Calculations on the initial uptake of tetrakis(dimethylamido)hafnium with no inhibitor on clean tungsten (110) versus OH-terminated amorphous InGaZnO$_4$ (6.9 OH/nm²) (at 10 Pa precursor) with transition-state theory on rev-vdW-DF2//r2SCAN+rVV10 (no better than guessing on published processes) (remark: this method missed its lab check on sticking probabilities; first steps on ideal surfaces, not a film's selectivity; one patch of a glass that a learned potential made; the slab has a lower form; this approach missed its lab check on selectivity; uptake on InGaZnO4 may be too high; uptake on W(110) may be too high) yield a log10 of the uptake rate ratio of W(110) to InGaZnO$_4$ at 150 °C of 0.0, a log10 of the uptake rate ratio of W(110) to InGaZnO$_4$ at 250 °C of 0.0 and a log10 of the uptake rate ratio of W(110) to InGaZnO$_4$ at 350 °C of 0.0.